Calculated properties

Formula, Case, Theory, Remark, Result
transition state for inward diffusion of H at NiSi(010) with mixed Ni/Si termination, "axes b < a < c, the most weakly bound atom of an adsorbed layer of 10.4 H atoms/nm² (6 per cell), with the others left on the surface, between its most stable site on the surface and that up to 2.15 Å deep", rev-vdW-DF2, -, vibrational frequency of H in the fixed host (lower of two modes across the path) 1367 cm⁻¹; vibrational frequency of H in the fixed host (higher of two modes across the path) 1779 cm⁻¹
H at a subsurface interstitial site of Al-terminated NiAl(100), "1.5 hydrogen atoms per nm², in the most stable of the sites lying up to 2.15 Å under the surface", rev-vdW-DF2, -, vibrational frequency of H in the fixed host (lowest of three modes) 683 cm⁻¹; vibrational frequency of H in the fixed host (middle of three modes) 713 cm⁻¹; vibrational frequency of H in the fixed host (highest of three modes) 1383 cm⁻¹
atomic H on the TiN(100) surface, "1.4 H atoms/nm², most stable site", rev-vdW-DF2, "run without spin, though it may be magnetic", vibrational frequency of H in the fixed host (lowest of three modes) 460 cm⁻¹; vibrational frequency of H in the fixed host (middle of three modes) 470 cm⁻¹; vibrational frequency of H in the fixed host (highest of three modes) 1469 cm⁻¹
atomic H on the Si-terminated MnP-type RhSi(011) surface, "axes b < a < c, the most weakly bound atom of an adsorbed layer of 10.1 H atoms/nm² (8 per cell), with the others left on the surface, most stable site", rev-vdW-DF2, -, vibrational frequency of H in the fixed host (lowest of three modes) 428 cm⁻¹; vibrational frequency of H in the fixed host (middle of three modes) 472 cm⁻¹; vibrational frequency of H in the fixed host (highest of three modes) 1957 cm⁻¹
H at a subsurface interstitial site of Si-terminated PtSi(011), "axes b < a < c, weakest-bound atom of a 10.1 H atoms/nm² adlayer (8 per cell), rest left on the surface, most stable site within 2.37 Å below the surface", rev-vdW-DF2, -, vibrational frequency of H in the fixed host (lowest of three modes) 518 cm⁻¹; vibrational frequency of H in the fixed host (middle of three modes) 577 cm⁻¹; vibrational frequency of H in the fixed host (highest of three modes) 1313 cm⁻¹